Simulation summary

- K2CuNbS4 [Fddd]: r²SCAN+rVV10 field gradient Vzz (K) 1.00 ×10²¹ V/m², field gradient's asymmetry (K) 0.81, quadrupole coupling size (K) 1.45 MHz, highest NQR line (K) 0.802 MHz, field gradient Vzz (Cu) -1.83 ×10²¹ V/m², field gradient's asymmetry (Cu) 0.31